compound; system; method; remark; Si-F distance in the transition state (breaking bond) [Å]; magnitude of the transition state's imaginary frequency (rigid slab) [cm-1]; net Bader charge on the adsorbate in the transition state [e]; zero-point correction to the forward barrier [eV]
SiFN(CH3)2* → SiN(CH3)2* + F* on C49 TiSi2(021) (Si-terminated, a < c < b setting); -; rev-vdW-DF2; -; 1.99; 146; -0.47; -0.06
SiF3CH3* → SiF2CH3* + F* on the Si-terminated CoSi2(111) surface; -; rev-vdW-DF2; -; 1.79; 164; -0.34; -0.03
SiFCH3* → SiCH3* + F* on the Si-terminated NiSi2(111) surface; -; rev-vdW-DF2; -; 1.99; 140; -0.30; -0.03
SiF2CH3* ⟶ SiFCH3* + F* at the Si-terminated (011) facet of PtSi (lattice constants b < a < c); -; rev-vdW-DF2; -; 2.27; 73; -0.15; -0.03
F loss from SiF4* to form SiF3* and F* on the Si-terminated (112) facet of tetragonal-phase MoSi2 already carrying 7.3 Si adatoms per nm²; in-plane cell area 1.24 nm²; rev-vdW-DF2; the search may have missed a lower arrangement of the layer; 1.87; 61; -0.58; -0.04
SiF3CH3* dissociation to SiF2CH3* + F* on Ni-terminated δ-Ni2Si(100) (cell axes ordered b < a < c); -; rev-vdW-DF2; the saddle is mainly another motion than the bond's breaking; 1.73; 17; -0.41; -0.04
decomposition of surface-bound SiClF2 to SiClF* and F* on Ru/Si-terminated CsCl-type RuSi (110); -; rev-vdW-DF2; -; 2.84; 26; -0.61; -0.03
SiF2CH3* → SiFCH3* + F* on the Si-terminated NbSi2(10-12) surface; -; rev-vdW-DF2; -; 2.31; 97; -0.81; -0.04